Calculated properties

| Compound | Case | Theory | Remark | Result |
|---|---|---|---|---|
| hydrolysis of the Ta–O bond in the Ta$_2$O$_5$ cluster model TaO(OH)$_2$-OTaO(OH)$_2$ by H2O in aqueous solution | 6 further explicit waters, in pure water, hydrolysis | ωB97M-V/C-PCM//B3LYP-D4 | this method missed its lab check; the metal has fewer neighbors than in many solids, so may react far more easily than its film; the metal may hold too few waters; ωB97M-V's barriers on metals are below measured ones; forms with a further bridge, which can be much lower, were left out | overall free-energy barrier ΔG‡ (25 °C, largest climb from the reactants or any earlier minimum) 87.0 kJ/mol; log10 of the Eyring rate constant per bond (s⁻¹) in pure water at 25 °C -2.4 |
| clean monoclinic HfO$_2$($\bar{1}$11) surface | band of the antisymmetric C-H stretch of CH3 bonded to N (the 3rd highest in wavenumber of 3 such; 2 modes per cell) at the reacting site after the step SiMe2(NMe2)2 → SiMe2(NMe2)* + NMe2*, 1.3 nm² cell | r2SCAN+rVV10 | the product may have lower forms | mean bond distance of the stretching bonds 1.105 Å; axial component of the bond's Cartesian interatomic force constant 26.2 eV/Å² |
| α-alumina | Al-site Ni (Ni$_\text{Al}$), charge -1, spin 1, about C3 symmetry, nucleus: O with 3 Al at 1.81 to 1.92 Å and 1 Ni at 1.98 Å, 1.98 Å from the atom with the most spin, mean of 6 alike | PBEsol on HSE06 geometries | - | isotropic hyperfine interaction with the oxygen-17 nucleus -21.5 MHz; ¹⁷O anisotropic hfi parameter (A∥ − a)/2 -6.54 MHz; ¹⁷O quadrupole coupling constant 2.16 MHz; net spin within the atom's Voronoi cell 0.067 electrons |
| half-monolayer O on Mo(110), (2×1) structure with O in threefold-coordinated hollow sites | one impact of a neutral 50 eV Ar atom, incident at 75° from the normal, on a line that passes 1.77 Å from O 1.1 Å above the top and 0.94 Å from O 1.1 Å above the top, slab at 0 K, depths below the host's highest atom, negative above it | r2SCAN molecular dynamics | one trajectory, not a mean | r(projectile–nearest atom) at t = 25.9 fs 2.99 Å; r(projectile–nearest atom) at t = 30.1 fs 2.50 Å; r(projectile–nearest atom) at t = 60 fs 2.60 Å; r(projectile–nearest atom) at t = 71.3 fs 1.84 Å; r(projectile–nearest atom) at t = 86.7 fs 2.60 Å; r(projectile–nearest atom) at t = 122.5 fs 2.93 Å |
| SiMe3Cl adsorbed on GaAs(100)-(2×2), ending in As dimers with one H each | coverage 0.78 per nm², intact | r2SCAN+rVV10 | - | surface deformation energy 0.01 eV; adsorbate deformation energy 0.01 eV; ΔE$_{int}$ of the deformed adsorbate and slab -0.46 eV; non-local dispersion part of the adsorption energy -0.33 eV |
| a single S adatom on Rh(100) | - | r2SCAN+rVV10 | the program warned about an electronic state | d(ad–Rh), shortest, most stable site 2.32 Å; h$_{ad}$ at the global-minimum site (zero at the clean surface's outermost atom) 1.36 Å; net Bader charge at the lowest-energy adsorption site -0.37 e; adatom local spin magnetic moment, magnitude, by Hirshfeld analysis at the energetically most favourable site 0.00 μ_B |
| amorphous InGaZnO_x (In/Ga/Zn molar ratio 3/2/1) | O atom (bonded to 1 In and 2 Ga; 2.77 Å from the defect) at an O vacancy (charge 0; the missing O was bonded to 3 In and 1 Ga; nearest metals Ga at 1.6 Å, In at 2.0 Å, In at 2.6 Å, In at 2.6 Å and In at 3.6 Å) | r2SCAN | such values missed their lab check; a learned potential made the glass | nuclear quadrupole coupling constant C_Q of ¹⁷O 5.52 MHz; η (EFG) 0.19 |
| amorphous InGaZnO_x (In/Ga/Zn molar ratio 2/1/2) | O atom (bonded to 1 In, 1 Ga and 2 Zn; 2.83 Å from the defect) at an O vacancy holding one H (charge -1; as H on metal; the missing O was bonded to 1 In, 1 Ga and 1 Zn; nearest metals Ga at 1.5 Å, Zn at 1.9 Å, In at 2.0 Å, Zn at 3.4 Å and Zn at 3.7 Å) | r2SCAN | such values missed their lab check; a learned potential made the glass; it may ionize in a larger cell; metals trap two of the electrons, and in HSE06 such forms are almost never as stable as charge +1 | nuclear quadrupole coupling constant C_Q of ¹⁷O 1.72 MHz; η (EFG) 0.83 |
| NH$_3$ on η2-CuAl(001), Al/Cu termination, axes chosen so that b < c < a | - | rev-vdW-DF2 | this method missed its lab check on binding energies | free energy of adsorption with harmonic vibrational contributions at 200 °C and 10 Pa 0.03 eV; free energy of adsorption with harmonic vibrational contributions at 300 °C and 10 Pa 0.25 eV; free energy of adsorption with harmonic vibrational contributions at 400 °C and 10 Pa 0.47 eV |
| bare Re(0001) | ordered monolayer of the carboxylic acid C5H10O2 (R-COOH → RCOO* + ½ H2, R = butyl) | BEEF-vdW on rev-vdW-DF2 geometries | not checked against measurements; a small difference, which magnifies errors | differential reaction energy per molecule from 3.81 to 4.36 molecules/nm² (negative = favorable) -2.1 eV; differential reaction energy per molecule from 4.36 to 5.08 molecules/nm² (negative = favorable) -1.5 eV |
| Si(100)-(2×1), with one F on each dimer atom | one impact of a neutral 75 eV Ar atom, incident along the normal, on a line that passes 1.31 Å from Si 2.5 Å below the top and 0.63 Å from Si 3.9 Å below the top, slab at 0 K | r2SCAN molecular dynamics | the slab is thin for this impact; one trajectory, not a mean | maximum depth d$_{max}$ of Ar below the topmost host atom (negative above it) 4.73 Å |
| low-quartz SiO$_2$(0001) with 9.7 geminal silanols per square nanometre, in which 9.7 OH per square nanometre have been exchanged for F | one impact of a neutral 50 eV Ar atom, incident along the normal, on a line that passes 1.19 Å from F 1.3 Å above the top and 1.39 Å from Si at the top, slab at 0 K | PBEsol on r2SCAN geometries | not checked against measurements; one trajectory, not a mean | permanent energy change of the relaxed substrate and any sputtered or scattered species at rest, referenced to the unbombarded substrate and free projectile 3.56 eV |